{"formula": "NaLi6TaO6", "sg": "R-3m", "xc": "DFT (r2SCAN)", "electron effective mass in the ab plane [m0]": 0.60, "me* along c [m0]": 1.6}
{"formula": "triclinic C14H13NO6", "sg": "P-1", "xc": "r2SCAN+rVV10", "conduction-band effective mass at 7° to the b direction [m0]": 30, "electron effective mass me* at 7° from the (001) normal [m0]": 33}
{"formula": "monoclinic CaMn2Cl6", "sg": "C2/m", "xc": "r2SCAN+U+rVV10", "electron effective mass along [010] [m0]": 0.80, "electron effective mass at 22° from [101] [m0]": 4.6, "electron effective mass at 33° from [10−1] [m0]": 12}
{"formula": "K2NaPuF8", "sg": "I4/mmm", "xc": "DFT (r2SCAN)", "electron effective mass in the ab plane [m0]": 14}
{"formula": "K3PdRh3O8", "sg": "R-3m", "xc": "DFT (r2SCAN)", "electron effective mass in the ab plane [m0]": 1.7, "me* along c [m0]": 3.2}
{"formula": "Tl5Te2Cl", "sg": "I4/mcm", "xc": "r2SCAN+rVV10", "electron effective mass in the ab plane [m0]": 0.28, "me* along c [m0]": 0.24}
{"formula": "orthorhombic LaAsSe3", "sg": "Pnma", "xc": "DFT (r2SCAN)", "electron effective mass along [010] [m0]": 0.18, "me* along c [m0]": 1.2, "electron effective mass along the a axis [m0]": 2.1}
{"formula": "CsBiGeCl6", "sg": "P312", "xc": "r2SCAN+rVV10", "electron effective mass in the ab plane [m0]": 0.78, "me* along c [m0]": 2.3}
{"formula": "monoclinic NaClO4·H2O", "sg": "C2/c", "xc": "DFT (r2SCAN)", "electron effective mass along [010] [m0]": 0.56, "electron mass 4° off the c-axis [m0]": 0.59, "electron effective mass at 4° from the normal to the bc plane [m0]": 0.63}
{"formula": "RbNaZnBr4", "sg": "P21/m", "xc": "r2SCAN+rVV10", "electron effective mass along [010] [m0]": 0.36, "electron mass 4° off the c-axis [m0]": 0.37, "electron effective mass at 4° from the normal to the bc plane [m0]": 0.39}
{"formula": "triclinic C8H16N2O8S2", "sg": "P-1", "xc": "r2SCAN+rVV10", "electron effective mass in a direction tilted 9 degrees from the a axis [m0]": 5.9, "me* at 9° from the (010) plane normal [m0]": 14, "electron effective mass me* at 3° from the (001) normal [m0]": 31}
{"formula": "tetragonal Ba2ThF8", "sg": "I4/mmm", "xc": "DFT (r2SCAN)", "electron effective mass in the ab plane [m0]": 0.79, "me* along c [m0]": 0.70}
{"formula": "Li2YbGeO2S2", "sg": "C2", "xc": "DFT (r2SCAN)", "electron effective mass in a direction tilted 15 degrees from the a axis [m0]": 0.39, "electron effective mass along [010] [m0]": 0.46, "electron effective mass me* at 15° from the (001) normal [m0]": 0.48}
{"formula": "hexagonal GdReH9", "sg": "P6_3/mmc", "xc": "DFT (r2SCAN)", "electron effective mass in the ab plane [m0]": 2.8, "me* along c [m0]": 2.2}
{"formula": "monoclinic Co(O2)F2", "sg": "P2/c", "xc": "r2SCAN+U+rVV10", "me* along c [m0]": 7.5, "electron effective mass along [010] [m0]": 16}
{"formula": "BaMg2MnH8", "sg": "P-3m1", "xc": "DFT (r2SCAN)", "electron effective mass in the ab plane [m0]": 6.9, "me* along c [m0]": 8.6}
{"formula": "monoclinic CaGe4O9", "sg": "C2", "xc": "DFT (r2SCAN)", "electron mass 5° off the c-axis [m0]": 0.34, "electron effective mass along [010] [m0]": 0.39, "electron effective mass at 5° from the normal to the bc plane [m0]": 0.40}
{"formula": "monoclinic Ce2TaNbN6", "sg": "P2_1/c", "xc": "DFT (r2SCAN)", "electron effective mass along [010] [m0]": 0.26, "electron effective mass in a direction tilted 4 degrees from the a axis [m0]": 0.73, "electron effective mass me* at 4° from the (001) normal [m0]": 1.4}
{"formula": "triclinic Ca5V3O12F", "sg": "P-1", "xc": "DFT (r2SCAN)", "electron effective mass in a direction tilted 8 degrees from the a axis [m0]": 11, "electron effective mass at 6° from [01−1] [m0]": 33}
{"formula": "orthorhombic InOCl", "sg": "Pmmn", "xc": "r2SCAN+rVV10", "electron effective mass along the a axis [m0]": 0.30, "electron effective mass along [010] [m0]": 0.34, "me* along c [m0]": 0.43}
{"formula": "Na2MgZrS4", "sg": "P2/m", "xc": "DFT (r2SCAN)", "electron effective mass along [010] [m0]": 0.30, "effective mass of electrons in the [101] direction [m0]": 0.90, "electron effective mass at 3° from [10−1] [m0]": 9.0}
{"formula": "monoclinic Cs2Cu2CdBr6", "sg": "C2/m", "xc": "r2SCAN+rVV10", "electron effective mass along [010] [m0]": 0.21, "electron effective mass in a direction tilted 17 degrees from the a axis [m0]": 0.27, "electron effective mass me* at 17° from the (001) normal [m0]": 0.29}
{"formula": "monoclinic AgBO2", "sg": "C2/c", "xc": "r2SCAN+rVV10", "electron effective mass perpendicular to the bc plane [m0]": 0.41, "electron effective mass along [010] [m0]": 0.88, "me* along c [m0]": 1.8}
{"formula": "Sr5As2OSe", "sg": "Cmc21", "xc": "r2SCAN+rVV10", "me* along c [m0]": 0.28, "electron effective mass along [010] [m0]": 0.28, "electron effective mass along the a axis [m0]": 0.36}
{"formula": "trigonal AgGaMo2O8", "sg": "P-3m1", "xc": "DFT (r2SCAN)", "electron effective mass in the ab plane [m0]": 2.2, "me* along c [m0]": 7.2}
{"formula": "monoclinic Pu2I2Cl3", "sg": "C2/m", "xc": "r2SCAN+rVV10", "electron effective mass along [010] [m0]": 16, "electron effective mass me* at 2° from the (001) normal [m0]": 17, "electron effective mass in a direction tilted 2 degrees from the a axis [m0]": 47}
{"formula": "tetragonal K4RhSbCl12", "sg": "P4/mmm", "xc": "r2SCAN+rVV10", "electron effective mass in the ab plane [m0]": 0.84, "me* along c [m0]": 1.6}
{"formula": "RbMgVBr6", "sg": "C2", "xc": "r2SCAN+U+rVV10", "electron effective mass perpendicular to the bc plane [m0]": 4.3, "electron effective mass along [010] [m0]": 7.4}
{"formula": "trigonal PdZrTe2", "sg": "P3m1", "xc": "r2SCAN+rVV10", "electron effective mass in the ab plane [m0]": 0.74, "me* along c [m0]": 7.1}
{"formula": "orthorhombic Hg2O2HBr", "sg": "Cmmm", "xc": "DFT (r2SCAN)", "electron effective mass along the a axis [m0]": 0.25, "electron effective mass along [010] [m0]": 0.26, "me* along c [m0]": 0.61}
{"formula": "monoclinic YBr4", "sg": "C2/m", "xc": "r2SCAN+rVV10", "electron effective mass at 10° from [10−1] [m0]": 0.73, "electron effective mass at 4° from [101] [m0]": 3.9}
{"formula": "tetragonal CsMnBi", "sg": "P4/nmm", "xc": "r2SCAN+rVV10", "electron effective mass in the ab plane [m0]": 0.33, "me* along c [m0]": 1.3}